Calculated properties

## Al in Fm3̄m, No. 225, Cu-S complex (substitutional Cu and off-center substitutional S on two Al sites), 108-site supercell, pair separation 5.08 Å, lattice-site separation 4.88 Å, no common host neighbors, S coordinated by 3 Al
r2SCAN results
change in relaxation volume upon pair formation: 1.0 Å³
largest displacement among the host lattice atoms: 0.13 Å
Bader charge on Cu: -0.84 e
closest Cu-Al contact: 2.72 Å
Cu off-site displacement: 0.08 Å
Bader charge on S: -1.79 e

## Cu in Fm3̄m, No. 225, In-Pt complex formed by replacing two Cu atoms with one In and one Pt, separated by 2.66 Å, their lattice sites by 2.53 Å, 4 host atoms adjacent to both, 108-site supercell
r2SCAN results
change in relaxation volume upon pair formation: 0.2 Å³
largest displacement among the host lattice atoms: 0.11 Å
Bader charge on In: 0.52 e
closest In-Cu contact: 2.57 Å
In off-site displacement: 0.06 Å
Bader charge on Pt: -0.79 e

## CuAl2 in I4/mcm, C-N pair (interstitial C and interstitial N), θ phase structure, 96-site supercell, 4.95 Å apart, sharing no host neighbours, C beside 4 Al, N beside 4 Al
r2SCAN results
change in relaxation volume upon pair formation: 0.4 Å³
largest displacement among the host lattice atoms: 0.20 Å
closest C-Al contact: 1.95 Å
closest N-Al contact: 1.88 Å